DFT results

Crystal; Symmetry; Functional; Result
La6NiGa2; P-62m; r²SCAN; "mean Bader charge (La) 0.78 e; mean Bader charge (Ni) -1.61 e; mean Bader charge (Ga) -1.54 e"
weberite-type Ag2MgGaF7; -; r²SCAN; "mean Bader charge (Ag) 0.81 e; mean Bader charge (Mg) 1.80 e; mean Bader charge (Ga) 2.21 e; mean Bader charge (F) -0.80 e"
monoclinic Ni4IrCu3; P2/c, No. 13; r²SCAN; "mean Bader charge (Ni) 0.06 e; mean Bader charge (Ir) -0.60 e; mean Bader charge (Cu) 0.11 e"
monoclinic C16H12Cl2O3; Cc, No. 9; r2SCAN+rVV10; "mean Bader charge (C) 0.15 e; mean Bader charge (H) 0.13 e; mean Bader charge (O) -1.18 e; mean Bader charge (Cl) -0.23 e"
orthorhombic YPd; Cmcm, No. 63; r²SCAN; "mean Bader charge (Y) 1.65 e; mean Bader charge (Pd) -1.65 e"
tetragonal Sr4CdF10; I4/m, No. 87; r²SCAN; "mean Bader charge (Sr) 1.72 e; mean Bader charge (Cd) 1.54 e; mean Bader charge (F) -0.84 e"
tetragonal Pd8Al2Se; P4/mmm, No. 123; r²SCAN; "mean Bader charge (Pd) -0.41 e; mean Bader charge (Al) 1.75 e; mean Bader charge (Se) -0.19 e"
tetragonal YOsPO; P4/nmm, No. 129; r²SCAN; "mean Bader charge (Y) 2.15 e; mean Bader charge (Os) -0.29 e; mean Bader charge (P) -0.44 e; mean Bader charge (O) -1.43 e"
half-Heusler ZrRuSb; -; r²SCAN; "mean Bader charge (Zr) 1.58 e; mean Bader charge (Ru) -1.24 e; mean Bader charge (Sb) -0.34 e"
cubic Y6Al2C; Fm-3m, No. 225; r²SCAN; "mean Bader charge (Y) 1.29 e; mean Bader charge (Al) -2.33 e; mean Bader charge (C) -2.42 e"
orthorhombic Rb3PbCl5; Pnma, No. 62; r2SCAN+rVV10; "mean Bader charge (Rb) 0.86 e; mean Bader charge (Pb) 1.31 e; mean Bader charge (Cl) -0.77 e"
cubic V6PdGa; Pm-3, No. 200; r²SCAN; "mean Bader charge (V) 0.51 e; mean Bader charge (Pd) -1.84 e; mean Bader charge (Ga) -1.19 e"
trigonal SrAl2C2; P-3m1, No. 164; r²SCAN; "mean Bader charge (Sr) 1.35 e; mean Bader charge (Al) 2.29 e; mean Bader charge (C) -2.96 e"
rhombohedral Ra4YIr3O12; R-3m, No. 166; r²SCAN; "mean Bader charge (Ra) 1.65 e; mean Bader charge (Y) 2.19 e; mean Bader charge (Ir) 1.73 e; mean Bader charge (O) -1.17 e"
triclinic C3H9ClN4O7; P-1, No. 2; r2SCAN+rVV10; "mean Bader charge (C) 0.32 e; mean Bader charge (H) 0.35 e; mean Bader charge (O) -0.54 e; mean Bader charge (N) 0.10 e; mean Bader charge (Cl) -0.76 e"
Sr2PtAuGa4; Amm2; r²SCAN; "mean Bader charge (Sr) 1.38 e; mean Bader charge (Pt) -1.50 e; mean Bader charge (Au) -1.32 e; mean Bader charge (Ga) 0.02 e"